Compound	Symmetry	Method	Remark	Result
Au₄CdHgBr₈	No. 38	PBEsol	doubtful: it relaxed to a cell whose proportions differ from the given one's by over 8%; without LO-TO splitting	maximum zone-center phonon frequency (no LO-TO splitting) 259 cm-1
TiMnSe₈	No. 89	r2SCAN+rVV10	doubtful: it includes the strain energy of another functional's geometry	formation enthalpy -0.35 eV per atom